Mg2Hg2TeSe3 [Fmm2]; B3LYP+SOC; G_VRH: 16.66 GPa; modulus of elasticity (Hill average): 44.06 GPa; maximum phonon frequency at Γ (simulation cell): 263.7 1/cm; enthalpy of mixing ΔH_mix from the P-4m2 end members MgHgTe2 and MgHgSe2: 8.194 meV atom⁻¹; Hill-averaged Poisson ratio: 0.323; aggregate compressional wave velocity VP: 3.392 km/s
L21 VNi2Al; LDA (VWN); average DOS within approximately ±0.2 eV of the Fermi level: 0.965 states/eV per atom; Fermi velocity averaged over the Fermi surface: 2.306 10⁵ m/s
Al4N3Sb [Pm]; GAM (remark: doubtful: it relaxed to a cell whose proportions differ from the given one's by over 8%); average DOS within approximately ±0.2 eV of the Fermi level: 0.251 states/eV per atom
Hf2N2Se [Immm], constrained to the Hf2N2S lattice; HSE06+BSE; binding energy Eb of the lowest-energy direct exciton: 0.218 eV; energy of the first bright exciton: 2.689 eV; n(589 nm) with excitonic effects: 3.045